FeNiAs (Pm) / r2SCAN meta-GGA / minimum Ni–As interatomic distance 2.28 Å / minimum Fe–As interatomic distance 2.46 Å